VCo2Si6 [P-3m1, #164] by DFT-PBE → cell volume per atom 13.7 Å^3/atom
Mg3PAs [Pmm2], +1% biaxial strain in the (001) plane by DFT-PBEsol → lowest zone-center optical phonon frequency (negative if imaginary) 104.4 cm⁻¹